Calculated properties

## Σ29(520)[001] symmetric tilt GB in fcc Ir
DFT (r2SCAN) results
remark: not checked against measurements
work of separation, W_sep: 4.74 J/m^2